At the PBEsol on HSE06 geometries level, an Ir_i center in alpha-alumina (charge 0, spin 1/2, about C1 symmetry, nucleus: O with 4 Al at 1.91 to 2.04 Å and 1 Ir at 2.36 Å, 2.36 Å from the atom with the most spin) (remark: this charge is never the stable one) shows an isotropic hyperfine interaction with the oxygen-17 nucleus of -70.1 MHz, a uniaxial hyperfine constant b of the oxygen-17 nucleus (A∥ = a + 2b) of -10.5 MHz, a CQ(¹⁷O) of 2.06 MHz and a ∫(ρ↑ − ρ↓) dV over the atom's Voronoi cell of 0.076 electrons.

According to r2SCAN+rVV10, a near-interface Ga dangling bond backed by three N, SiO2 on the polar faces of Al0.25Ga0.75N (0.6 Å into the Al0.25Ga0.75N from interface 1, the metal face, (0001), of Al0.25Ga0.75N against SiO2, total charge 0, reaction: among the atoms of Ga-H + HF, a step that breaks Ga-H and F-H and forms Al-F and H-H) (remark: one path at one site in one model; a more direct path may be much lower; an end point may not be fully relaxed; not checked against measurements) has an energy of the activated complex (ref. charge-neutral passivated site alone and free HF) of -0.75 eV.

At the r2SCAN with HSE06 band edges level, a Mn_Ti center in tetragonal lead titanate (growth conditions chosen to minimise the dopant's formation energy, chemical potentials of -2.02 eV (Mn) and -5.74 eV (Ti) referenced to the elements) (remark: not converged with the cell's size; not checked against measurements) shows a ΔEf(q = +1) with the Fermi energy at the VBM of 0.76 eV.

At the DFT (r2SCAN) level, a Zn atom (bonded to 4 O; 3.19 Å from the defect) at an O vacancy (charge +2; the missing O was bonded to 1 Ga and 3 Zn; nearest metals Zn at 2.3 Å, Zn at 2.5 Å, Zn at 2.6 Å, Ga at 2.8 Å and Zn at 3.2 Å) in a-In–Ga–Zn–O with cation ratio In:Ga:Zn = 1:3:6 (remark: not checked against measurements; a learned potential made the glass; includes a lasting rearrangement of the glass; without the cell's charged background, about 0.2 eV higher per unit of positive charge; with the core hole its sign may differ) shows a Zn 1s XPS binding energy shift (initial-state approximation) referenced to the mean of all Zn sites in the defect-free film of -0.02 eV and a Zn 1s binding energy shift in the initial-state approximation, relative to the same atom without the defect of -0.02 eV.

At the HSE06 on r2SCAN geometries level, a Ga atom (bonded to 5 O at 1.88 to 2.08 Å) in a-Ga-Zn-O (cation ratio Ga:Zn = 1:1) (pristine, quenched model 6) (remark: such values missed their lab check; a learned potential made the glass) shows a quadrupole interaction constant C_Q of the ⁷¹Ga nucleus of -13.2 MHz.

According to r2SCAN+rVV10//rev-vdW-DF2, the reaction Al(N(CH3)2)2Cl* → Al(N(CH3)2)2* + Cl* on Al/Cu-terminated θ-CuAl2(101) (remark: this method puts whole depositions too far uphill) has a ΔE_rxn (species adsorbed separately) of 0.44 eV.

At the DFT (r2SCAN) level, a Zn atom (bonded to 4 O; 3.30 Å from the defect) at interstitial H (charge -1; as a hydroxyl; nearest metals Zn at 2.3 Å, Zn at 2.4 Å, Zn at 2.4 Å, Zn at 2.7 Å and Ga at 2.9 Å) in a-Ga-Zn-O (cation ratio Ga:Zn = 1:2) (remark: such values missed their lab check; a learned potential made the glass; it may ionize in a larger cell; metals trap two of the electrons, and in HSE06 such forms are almost never as stable as charge +1; includes a lasting rearrangement of the glass) shows an electric quadrupole interaction constant C_Q(⁶⁷Zn) of 24.1 MHz and an EFG tensor asymmetry of 0.60.

According to B3LYP-D4/C-PCM, the second transition state in the aqueous cleavage of the Ge-Ge bond of Ge(GeH3)(OH)2-GeH3 (a cluster model of germanium) by HF2⁻ (no further explicit waters, etchant at 1 mol/L, associative path; at this point: Ge-Ge breaks) (remark: the vibrations don't confirm a saddle) has a Ge–Ge distance to the leaving group of 3.746 angstrom and an absolute value of the imaginary frequency of 25 1/cm.

At the r2SCAN on r2SCAN+rVV10 geometries level, a surface Mo atom (bonded to 10 Mo, and to C of the adsorbate; 0.1 Å above the adsorbate-free surface's top heavy atom) beside intact adsorbed CF3 on bare Mo(110) (coverage 0.89 per nm²) shows a Bader charge on Mo in the ground state of 0.21 e and a Bader charge on Mo in the core-hole state, including the charge of the hole of -0.25 e.

According to r2SCAN+rVV10, one H2O molecule in amorphous GeS2 (at one cell's bottleneck, centred 2.58 Å from the nearest atom of the undisturbed glass, closest contact H to S 2.44 Å, at the transition state) (remark: a learned potential made the glass; what the saddle joins is unconfirmed; the barrier is only a lower bound for its path; one of the path's saddles is unconfirmed, so the barrier may be too low; a lower path may be missing) has a 7th highest harmonic normal-mode frequency of the gas species with the glass network fixed of 160 1/cm and a 8th highest harmonic normal-mode frequency of the gas species with the glass network fixed of 120 1/cm.

According to ωB97M-V/SMD//B3LYP-D4, hydrolysis of the Si–O bond in the SiO2 cluster model Si(OH)F2-OSiH3 by H2O in aqueous solution (microsolvated by 6 additional waters, in pure water, associative channel) (remark: this method missed its lab check) has a ΔG of the reactant complex vs. separated reactants (25 °C) of 17.2 kJ mol⁻¹, a Gibbs energy of activation Δ‡G for TS1 measured from the isolated reactants (formation of the Si-O bond, 25 °C) of 26.7 kJ mol⁻¹, a Gibbs free energy of the first intermediate (adduct) relative to the separated reactants at 25 °C of 19.2 kJ mol⁻¹, a ΔG‡(TS2, H transfer) measured from the separated reactants at 25 °C of 20.6 kJ mol⁻¹, a ΔG(separated reactants → adduct Int2) at 25 °C of 15.7 kJ mol⁻¹ and a Gibbs free energy of TS3 (Si-O bond cleavage and H transfer) relative to the separated reactants at 25 °C of 33.0 kJ mol⁻¹.

At the DFT (r2SCAN) level, Pt on Si's site with added H near the interface of HfO2/SiO2 on Si0.75Ge0.25(001) strained to Si (3.1 Å into the Si0.75Ge0.25 from interface 1, the upper (001) face of Si0.75Ge0.25 against SiO2) (remark: one site in one model; not checked against measurements) shows a ΔE_rxn for passivation at EF = (EC + EV)/2 of Si0.75Ge0.25 (molecular H2 reservoir, negative = exothermic) of -0.15 eV.

At the PBEsol ΔSCF on r2SCAN+rVV10 geometries level, an Al atom (bonded to 3 Cl, and to O of the surface) of intact adsorbed AlCl3 on β-Si3N4(0001) slab terminated by 6.0 OH and 6.0 NH per square nanometer of surface (surface coverage 0.67 nm⁻²) (remark: not checked against measurements; the surface is metastable, as it has a lower form; a bond of the surface opens) shows an Al 2p3/2 binding energy shift relative to Al bonded to 3 Cl in gas-phase AlCl3 of -2.28 eV.

According to rev-vdW-DF2, the reaction RhCl(CO)2* → Rh(CO)2* + Cl* on Si-terminated MnP-type RhSi(011) (axes b < a < c) precovered with 7.6 CH3 per nm² (1.58 nm² of surface per periodic cell) (remark: this method missed its lab check on clean surfaces' barriers; the barrier may be too high, as the path starts above the reactants' lowest state; the layer rearranges into a higher form than its reference, and a lower one may exist; the search may have missed a lower arrangement of the layer) has a TS energy vs. gas-phase reactant of -1.42 eV and a coverage-induced shift of the transition-state energy from its clean-surface value, both relative to the gas phase of 1.94 eV.

At the PBEsol on HSE06 geometries level, the (P_Si–Ti_Si) defect complex in 4H-silicon carbide (4H polytype, charge 0, spin 1/2, on the quasi-cubic site of Si and the quasi-cubic site of Si, about C1 symmetry, nucleus: Si with 4 C at 1.87 to 1.90 Å, 3.03 Å from the atom with the most spin) (remark: the isotropic part lacks core polarization) shows an A_iso(²⁹Si) of -21.6 MHz and an anisotropic part b of the silicon-29 hyperfine interaction (where A∥ = a + 2b) of -0.63 MHz.

At the r2SCAN+rVV10 level, F-substituted hydroxylated MgO(111) (13.1 bridging OH/nm² before substitution, 3.3 OH/nm² replaced) (simulation cell with a 0.92 nm² cross-section parallel to the surface) shows a highest occupied state of the slab's upper half relative to the vacuum level of -4.70 eV and a vacuum-referenced CBM projected on the upper half of the slab of -0.53 eV.

According to HSE06 on r2SCAN geometries, an In atom (bonded to 5 O at 2.04 to 2.33 Å) in a-In–Ga–Zn–O with cation ratio In:Ga:Zn = 3:2:1 (pristine, quenched model 8) (remark: such values missed their lab check, which had only other elements; a learned potential made the glass) has a QCC C_Q for In-115 of -344 MHz.

According to HISS, a regular O atom near the interface of SiO2 on Si0.5Ge0.5(001) strained to Si (0.1 Å into the Si0.5Ge0.5 from interface 2, total charge +1, reaction: H in a bond of the channel → H on the interface's O) (remark: one path at one site in one model; more than one step, with one saddle converged; not checked against measurements) has a forward activation energy of 1.79 eV and a backward barrier of 1.77 eV.

According to PBEsol on HSE06 geometries, an N dangling bond (backed by two Si and one Al) (charge 0; spin moment 1 μB; 1.1 Å into the amorphous Si3N4 from the interface at the metal face (0001) of Al0.25Ga0.75N; nearest its centre are N at 0.0 Å, Si at 1.7 Å and Si at 1.8 Å) in a stack of Al0.25Ga0.75N with Si3N4 films on its polar faces (remark: atoms' shifts narrowly missed their lab check; one small model of the interface; the carrier is trapped on other atoms nearby) has a defect-induced initial-state N 1s binding-energy shift for one atom 2.8 Å from the defect center (higher-valued of 2 site types at that distance) of -0.04 eV, a defect-induced N 1s XPS binding energy shift in the initial-state approximation, averaged over the 2 atoms forming the lower-valued of 2 sets located 2.9 Å from the center of the defect of -0.13 eV, a defect-induced initial-state N 1s binding-energy shift for one atom 2.9 Å from the defect center (higher-valued of 2 site types at that distance) of -0.07 eV, an initial-state contribution to the defect-induced N 1s binding-energy shift ΔEB of an individual atom 3.0 Å from the defect center (algebraically lower of 2 distinct shifts at that distance) of -0.15 eV, a defect-induced initial-state N 1s binding-energy shift for one atom 3.0 Å from the defect center (higher-valued of 2 site types at that distance) of -0.01 eV and a defect-induced initial-state Ga 2p core-level shift for one atom 3.0 Å from the defect center of 0.00 eV.

According to LDA on r2SCAN+rVV10 geometries, a freestanding (110)-oriented rutile TiO2 (P42/mnm) film 6 cation layers thick (2×1 cell, bare, 1 La_Ti + 1 H_i per 38 Å² cell, dopants in the second cation layer) (remark: not checked against measurements) has a solution energy (taking up hexagonal La2O3 and H2O and giving off rutile TiO2) of 0.600 eV per La and a Δ(E_vac,near − E_vac,far) on doping (faces near to and far from the dopants) of 0.50 eV.

At the r2SCAN with half a core hole level, an O atom (neighbours In at 2.09 Å (which has 5 O), In at 2.10 Å (6 O), In at 2.16 Å (5 O)) in a-In-Ga-O (cation ratio In:Ga = 1:1) (quenched sample no. 5, free of defects, convolved with a 1 eV broadening function, energies calibrated on the observed peak of ZnO) (remark: not checked against measurements; a learned potential made the glass) shows a peak absorption cross section at the oxygen K edge (1st peak out of 4) of 1.05 Mb, an O K-edge absorption cross section at the 2nd of 4 peaks of 0.70 Mb, a photoabsorption cross-section σ at the 3rd of 4 O K-edge peaks of 0.80 Mb and an O K-edge XAS peak cross-section (peak 4 of 4) of 0.47 Mb.

At the LDA on r2SCAN+rVV10 geometries level, a t-ZrO2 (101) slab in vacuum (P42/nmc, 6 cation layers) (indexed on a 3.6 × 3.6 × 5.2 Å cell, with 2 H2O taken up on each face, doped with 1 Al for Zr and 1 interstitial H per 45 Å² cell, dopants in the middle layers) (remark: not checked against measurements; the doped film is only metastable) shows a reaction energy for Al doping that consumes corundum and H2O and yields monoclinic ZrO2 of 1.139 eV per Al.

According to optB88-vdW//rev-vdW-DF2, adsorbed CH2CHCH2 on the (100) surface of iridium (1.19 nm² of surface per periodic cell) (remark: a forced packing, past saturation) has an average formation energy per adsorbed species at 6.7 per square nanometre, relative to CH4 and H2 in the gas phase of 2.62 eV.

According to hybrid DFT (HSE06), a vanadium atom occupying a La lattice site in hexagonal lanthanum oxide (P-3m1, #164) (total magnetic moment 1 μB for q = +1 and 2 μB for q = 0) has an ε(0/+1) − Ev of 3.03 eV and an Ec − ε(0/+1) of 2.21 eV.

According to ωB97M-V/SMD//B3LYP-D4 with no outer waters, the aqueous conversion of [Ca(C2H7O7P2)(H2O)5]⁺ (distorted pentagonal bipyramidal, singlet, ligand bound by 2 phosphoryl O, protonated at alcohol O and phosphoryl O ×3) to [Ca(C2H7O7P2)(H2O)4]⁺ (octahedral, singlet, ligand bound by 2 phosphoryl O, protonated at alcohol O and phosphoryl O ×3) (balanced by liquid water; ligand, in any protonation state: 1-hydroxyethane-1,1-diphosphonate) (remark: not checked against measurements) has a ΔG⦵ at 25 °C of 8.7 kJ mol⁻¹.

According to harmonic transition-state theory on rev-vdW-DF2, AlH(CH3)2* ⟶ AlH(CH3)* + CH3* on Al/Rh-terminated RhAl(110) with an Cl areal density of 5.9 atoms per nm² (1.01 nm² of surface per periodic cell) (remark: this method missed its lab check on clean surfaces' barriers; a bond is so stretched that an adsorbate may be little more than its pieces; the layer rearranges into a higher form than its reference, and a lower one may exist; it may split as it lands; no saddle, and the path may rise further) has a log10(k1/s⁻¹), forward step, T = 200 °C of 8.7, a log10(k1/s⁻¹), forward step, T = 300 °C of 9.3 and a log10(k1/s⁻¹), forward step, T = 400 °C of 9.8.

According to r2SCAN+rVV10, Ag on free-standing pristine 1L 1H-MoS2 under +2% biaxial strain (tensile) (remark: not checked against measurements) has a barrier to cross the sheet from its most stable binding site of 4.75 eV.

According to PBEsol on r2SCAN+rVV10 geometries, a ferroelectric o-phase (Pca21) HfO2 (001) layer between two grounded Rh (111) contacts (MFM stack with abrupt interfaces, single-domain FE of 8 cation layers, FCC rhodium strained to the FE lattice, P counted from nonpolar cubic fluorite) (remark: the same calculation in r2SCAN+rVV10 missed its lab check; the electrode is strained by up to 5.8%; includes any change in the interface's bonding) has a change in the interfacial barrier EC − EF on ferroelectric switching (P away from minus toward the electrode) of -0.67 eV.

At the DFT (r2SCAN) level, Ar on an interstitial site at the Shockley partial with a 30° angle between Burgers vector and dislocation line in silicon (Fd-3m, #227) (Burgers vector 1/6⟨112⟩, line along ⟨110⟩, glide plane (111), core structure: glide set, with its core atoms paired along the line, one defect per 15.4 Å of line) shows a shortest interatomic distance from Ar in the bulk crystal (charge state 0) of 2.55 angstrom, a Löwdin atomic charge on Ar in the bulk (q = 0) of 0.30 e and a V_rel in bulk (charge state 0) of 25.0 Å³.

At the RPBE//r2SCAN+rVV10 level, the ligand transfer Cl* + HCOOH → HCOO* + HCl, which hands HCOO to a top Hf atom (originally bonded to 4 O and 3 Cl) on Cl-terminated (-111) surface of monoclinic HfO2 with 9.2 Cl atoms per nm² (simulation cell with a 1.31 nm² cross-section parallel to the surface) (remark: r2SCAN+rVV10 missed its lab check on barriers; a far lower form of the product probably exists; a lower path may exist; includes the strain of a crowded layer) shows an ETS − E_products(ads) of 0.65 eV.

According to DFT-PBEsol, lanthanum and phosphorus co-doped Hf0.5Zr0.5O2, antipolar orthorhombic phase (Pbca), at 9.38% and 9.38% of cation sites, respectively (no applied stress, one SQS realization with cell contents Hf13Zr13La3P3O64) (remark: not checked against measurements) has a shortest lattice parameter of the pseudocubic cell of 5.097 angstrom, an intermediate edge length of the pseudocubic cell of 5.115 angstrom and a largest pseudocubic lattice parameter of 5.309 angstrom.

At the DFT (LDA) level, polar orthorhombic (Pca21) Hf0.25Zr0.75O2 with Gd on 6.25% of the cation sites and compensating vacancies on 1.56% of the O sites (stress-free, one quasi-random Zr23Hf7Gd2O63 cell) (remark: not checked against measurements) shows a lattice parameter a of 5.221 angstrom, a lattice constant b of 5.025 angstrom and a lattice constant c of 5.054 angstrom.